Computed values

r²SCAN predicts that L21 Ni₂MnGe has a magnetic moment per atom of 1.09 μB per atom.
r²SCAN+rVV10 predicts that half-Heusler titanium nickel stannide has a magnetic moment per atom of 0.00 μB per atom.
r²SCAN, from the optical spectrum gives lithiated spinel LiTiO₂ a plasma frequency of the Drude term of 1.35 eV.
r²SCAN's bands fitted to HSE06's (with spin-orbit coupling) gives K₂CuNbS₄ [Fddd] a HSE06+SOC band gap of the bands used of 2.98 eV.
r²SCAN with the gap of HSE06, with independent particles gives Ag₂HgSnTe₄ [I4̄] a thin-film extinction coefficient (k) at λ = 365 nm of 1.20 and an optical constant n of the film at a wavelength of 365 nm of 2.79.
r²SCAN+rVV10 predicts that 4H-plumbous iodide has a LTC in the direction of easiest heat flow at room temperature from the phonon Boltzmann equation at the r2SCAN level of 0.87 W/m-K.
r²SCAN gives Ca₃Rh₄Ge₄ [I4̄3m] a formation energy of -0.83 eV atom⁻¹.
r²SCAN gives La₃In₂Ga₃O₁₂ (110) [Ia3̄d] a specific surface energy of 1.56 J m⁻².
Meep, on r²SCAN predicts that Ba₂NiRuO₆ [P3̄m1] has a contrast of the reticle's dense line/space pattern of 99.9 % and a mask ΔBF between two pitches of 9.3 nm.
r²SCAN+rVV10 gives RbSr₂BiO₅ (100) [Immm] a specific surface energy of 0.87 J m⁻².
HSE06 predicts that CaGa₂P₂ [P6₃/mmc] has a formation energy of -0.77 eV atom⁻¹.
r²SCAN predicts that Ca3Zn8Al3 [Immm] has a mass density of 4.64 g/cm³, a ΔE vs. competing phases of 21 meV per atom, a crystal binding energy relative to isolated atoms of 2.35 eV atom⁻¹ and a density of states at the Fermi energy of 0.36 per eV per atom.
PBEsol predicts that Sn₄As₃ [R3̄m] has a logarithmically averaged phonon energy ħω_log of 12.0 meV, a London magnetic penetration depth of the defect-free crystal of 43 nm, a superconducting coherence length in the clean limit of 2097 nm and a product λ⟨ω²⟩ of EPC constant and mean square phonon frequency of 88 meV².
a photodiode's simulation (drift-diffusion, with HSE06's gap and AMSET on r²SCAN's bands) predicts that Na₂Ge₂S₅ [Cmcm] has a bandwidth-efficiency product (BEP) of 0.00 GHz and a quantum efficiency under 355 nm illumination of 0.00 %.
r²SCAN gives EuSnI₄ [P2/m] a bulk elastic modulus of 8 GPa.
r²SCAN+rVV10 gives Ca3Mg2Ni13 [R-3m] a mass density of 6.32 g/cm³, a ΔE vs. competing phases of 19 meV per atom, a crystal binding energy relative to isolated atoms of 4.22 eV atom⁻¹ and a density of states at the Fermi energy of 0.71 per eV per atom.